First-principles data

Crystal	Space group	Method	Result
Ni3Co3Te2O16	Cm	r2SCAN+U	logarithmic volume derivative of the magnetic moment 6.60; K 131 GPa
scandium gallium bromide (ScGa2Br5)	C2/c, monoclinic	HSE06	calculated lowest direct bandgap 2.97 eV; calculated E_gap with SO coupling 2.89 eV